Computed values

r2SCAN+rVV10 predicts that a t-HfO₂ (110) slab in vacuum (P42/nmc, 6 cation layers) (indexed on a 3.6 × 3.6 × 5.2 Å cell, 2×1 cell, bare, held to its symmetry) (remark: this method missed its lab check; keeps its phase only while its symmetry is held) has a surface relaxation of the metal-layer spacing d_1,2 compared with the bulk crystal (first layer outermost, mean of both surfaces) of 2.4 %, a surface relaxation of the metal-layer spacing d_2,3 compared with the bulk crystal (first layer outermost, mean of both surfaces) of 1.2 % and a surface relaxation of the metal-layer spacing d_3,4 compared with the bulk crystal (first layer outermost, mean of both surfaces) of 0.7 %.

r2SCAN+rVV10 predicts that a free-standing (101) film of 8 cation layers cut from polar orthorhombic (Pca21) Hf0.5Zr0.5O2 (polar axis c, Hf and Zr in alternate planes, with 3 H2O taken up on each face per 37 Å² cell) (remark: not checked against measurements; it may have no barrier to the lower form; only metastable) has a cation interlayer relaxation Δd_1,2 vs. bulk (counted from the P+ surface) of -12.9 %, a cation interlayer relaxation Δd_2,3 vs. bulk (counted from the P+ surface) of 4.7 %, a cation interlayer relaxation Δd_3,4 vs. bulk (counted from the P+ surface) of 1.0 %, a cation interlayer relaxation Δd_4,5 vs. bulk (counted from the P+ surface) of 0.5 %, a cation interlayer relaxation Δd_5,6 vs. bulk (counted from the P+ surface) of 1.5 % and a cation interlayer relaxation Δd_6,7 vs. bulk (counted from the P+ surface) of 0.0 %.